DFT results

PET-MAD-S 1.6 (machine-learned potential) run on rhombohedral BiISr2 (R-3m, rhombohedral) (remark: without LO-TO splitting) finished: highest-frequency Γ mode without LO–TO splitting = 130 cm-1
PBEsol run on monoclinic GaO3Sc (C2/c, monoclinic) (remark: without LO-TO splitting) finished: highest-frequency Γ mode without LO–TO splitting = 727 cm-1
GAM run on tetragonal Al2CO (I-42d, tetragonal) (remark: without LO-TO splitting) finished: highest-frequency Γ mode without LO–TO splitting = 810 cm-1
PBEsol run on rhombohedral Al2As5B2Ga (R3m, rhombohedral) (remark: without LO-TO splitting) finished: highest-frequency Γ mode without LO–TO splitting = 652 cm-1
PET-MAD-S 1.6 (machine-learned potential) run on tetragonal Ga2PdRu (P4/mmm, tetragonal) (remark: without LO-TO splitting) finished: highest-frequency Γ mode without LO–TO splitting = 240 cm-1
SevenNet-l3i5 (machine-learned potential) run on MgAs2O6 (P-31m) (remark: without LO-TO splitting) finished: highest-frequency Γ mode without LO–TO splitting = 692 cm-1
MACE-MPA-0 (machine-learned potential) run on SmNi4Sn2 (I4/mcm) (remark: without LO-TO splitting) finished: highest-frequency Γ mode without LO–TO splitting = 240 cm-1
PET-OMat-S (machine-learned potential) run on orthorhombic SbScTe3 (Pnma, orthorhombic) (remark: without LO-TO splitting) finished: highest-frequency Γ mode without LO–TO splitting = 238 cm-1
PBEsol run on tetragonal MgSe3Zn2 (I-4m2, tetragonal) (remark: without LO-TO splitting) finished: highest-frequency Γ mode without LO–TO splitting = 320 cm-1
PET-OMat-S (machine-learned potential) run on monoclinic Au4HfSc (C2/m, monoclinic) (remark: without LO-TO splitting) finished: highest-frequency Γ mode without LO–TO splitting = 226 cm-1
PBEsol run on rhombohedral Ca2Mg4Zn (R-3m, rhombohedral) (remark: without LO-TO splitting) finished: highest-frequency Γ mode without LO–TO splitting = 248 cm-1
PET-MAD-S 1.6 (machine-learned potential) run on monoclinic Al8CuRh2 (C2/m, monoclinic) (remark: without LO-TO splitting) finished: highest-frequency Γ mode without LO–TO splitting = 506 cm-1